Calculated properties

Within MACE-MPA-0 (machine-learned potential), Ta₃Nb₅ (space group #123) is found to have a formation energy of 0.00 eV per atom. Within rev-vdW-DF2, Cd₂HgS₂Se (space group #44) (remark: doubtful: it includes the strain energy of another functional's geometry) is found to have a formation energy of -0.49 eV per atom.